calcium and tungsten co-doped ZrO2, monoclinic P21/c polymorph, 6.25% and 6.25% of cation sites respectively, stress-free, one quasi-random Zr28Ca2W2O64 cell / DFT-LDA (remark: not checked against measurements) / smallest pseudocubic lattice constant: 5.087 Å / intermediate pseudocubic lattice parameter: 5.186 Å / maximum pseudocubic lattice parameter: 5.228 Å
tetragonal HfO2:Ce (P42/nmc, Ce at 6.25% of cations), clamped to the polar phase's (001) plane at 0% biaxial strain, in its own lowest orientation, one quasi-random Hf30Ce2O64 cell / DFT-LDA (remark: not checked against measurements) / smallest pseudocubic lattice constant: 5.006 Å / intermediate pseudocubic lattice parameter: 5.021 Å / maximum pseudocubic lattice parameter: 5.200 Å
Hf0.5Zr0.5O2, tetragonal, S.G. P42/nmc, cation sites 9.38% Y and 9.38% P, stress-free, one quasi-random Hf13Zr13Y3P3O64 cell / HSE06 hybrid DFT (remark: not checked against measurements; the tetragonal cell is distorted, and is tetragonal only on average) / smallest pseudocubic lattice constant: 5.086 Å / intermediate pseudocubic lattice parameter: 5.138 Å / maximum pseudocubic lattice parameter: 5.192 Å
monoclinic (P21/c) Hf0.5Zr0.5O2 with Mg on 3.12% of the cation sites and compensating vacancies on 1.56% of the O sites, clamped to the polar phase's (001) plane at 0% biaxial strain, in its own lowest orientation, one quasi-random Zr16Hf15MgO63 cell / DFT (PBEsol) (remark: not checked against measurements) / smallest pseudocubic lattice constant: 5.033 Å / intermediate pseudocubic lattice parameter: 5.234 Å / maximum pseudocubic lattice parameter: 5.277 Å
Ca-doped monoclinic Hf0.5Zr0.5O2 (P21/c) with Ca on 6.25% of cation sites and charge-compensating vacancies on 3.12% of O sites, clamped to the polar phase's (111) plane at 0% biaxial strain, in its own lowest orientation, one quasi-random Hf15Zr15Ca2O62 cell / r2SCAN+rVV10 (remark: not checked against measurements; the monoclinic phase is strongly distorted) / smallest pseudocubic lattice constant: 5.095 Å / intermediate pseudocubic lattice parameter: 5.176 Å / maximum pseudocubic lattice parameter: 5.390 Å
zinc and molybdenum co-doped ZrO2, monoclinic P21/c polymorph, 3.12% and 3.12% of cation sites respectively, stress-free, one quasi-random Zr30ZnMoO64 cell / HSE06 hybrid DFT (remark: not checked against measurements) / smallest pseudocubic lattice constant: 5.142 Å / intermediate pseudocubic lattice parameter: 5.183 Å / maximum pseudocubic lattice parameter: 5.325 Å
tetragonal (P42/nmc) ZrO2 with Ca on 3.12% of the cation sites and compensating vacancies on 1.56% of the O sites, clamped to the polar phase's (111) plane at -3% biaxial strain, in its own lowest orientation, one quasi-random Zr31CaO63 cell / DFT-LDA (remark: not checked against measurements; the tetragonal cell is distorted, and is tetragonal only on average) / smallest pseudocubic lattice constant: 5.025 Å / intermediate pseudocubic lattice parameter: 5.054 Å / maximum pseudocubic lattice parameter: 5.093 Å
yttrium and tantalum co-doped ZrO2, monoclinic P21/c polymorph, 6.25% and 6.25% of cation sites respectively, clamped to the polar phase's (001) plane at -2% biaxial strain, in its own lowest orientation, one quasi-random Zr28Y2Ta2O64 cell / r2SCAN meta-GGA (remark: not checked against measurements) / smallest pseudocubic lattice constant: 4.978 Å / intermediate pseudocubic lattice parameter: 5.184 Å / maximum pseudocubic lattice parameter: 5.406 Å
antipolar orthorhombic HfO2 (space group Pbca) with substitutional tin at 6.25% of cation sites and charge-uncompensated vacancies at 1.56% of O sites, stress-free, one quasi-random Hf30Sn2O63 cell / DFT (PBEsol) (remark: not checked against measurements) / smallest pseudocubic lattice constant: 4.984 Å / intermediate pseudocubic lattice parameter: 5.060 Å / maximum pseudocubic lattice parameter: 5.224 Å
undoped tetragonal Hf0.5Zr0.5O2 (P42/nmc) with charge-uncompensated vacancies on 1.56% of O sites, clamped to the polar phase's (001) plane at 0% biaxial strain, in its own lowest orientation, one quasi-random Hf16Zr16O63 cell / r2SCAN+rVV10 (remark: not checked against measurements) / smallest pseudocubic lattice constant: 5.040 Å / intermediate pseudocubic lattice parameter: 5.058 Å / maximum pseudocubic lattice parameter: 5.249 Å
monoclinic (P21/c) Hf0.5Zr0.5O2 with Sc on 6.25% of the cation sites and compensating vacancies on 1.56% of the O sites, clamped to the polar phase's (001) plane at -1% biaxial strain, in its own lowest orientation, one quasi-random Hf15Zr15Sc2O63 cell / r2SCAN+rVV10 (remark: not checked against measurements) / smallest pseudocubic lattice constant: 4.990 Å / intermediate pseudocubic lattice parameter: 5.189 Å / maximum pseudocubic lattice parameter: 5.311 Å
tetragonal ZrO2:Ti (P42/nmc, Ti at 3.12% of cations), stress-free, one quasi-random Zr31TiO64 cell / r2SCAN+rVV10 (remark: not checked against measurements) / smallest pseudocubic lattice constant: 5.077 Å / intermediate pseudocubic lattice parameter: 5.077 Å / maximum pseudocubic lattice parameter: 5.199 Å